DFT results

r2SCAN gives B6CaNi12 (02-21) in R-3m (Ca termination above Ni2B and, on the other side, Ni2B termination above 2 Ni) a mean E_surf of 2.09 J/m2 and an azimuthally averaged mean surface stress (tensile > 0) of 2.0 N/m.
r2SCAN gives tellurium pentoxide (001) in P21 (O termination above Te) an E − E_VBM of occupied surface states of 0.22 eV and an azimuthally averaged tensile surface stress of 0.1 N/m.
r2SCAN with HSE06 band edges gives a substitutional S impurity at the N site in NOSe2Tb3 in C2/m (remark: 4f levels left out) a donor level (+1/0) above E_v of 2.88 eV and a donor level (+1/0) below E_c of 0.06 eV.
r2SCAN+rVV10 with HSE06 band edges predicts that the S self-interstitial in ordered MgTe0.75S0.25 in Pmn21 has a no. of unpaired electrons for defect charge +1 of 1, a no. of unpaired electrons for defect charge 0 of 0.00, a no. of unpaired electrons for defect charge -1 of 1 and a no. of unpaired electrons for defect charge -2 of 0.00.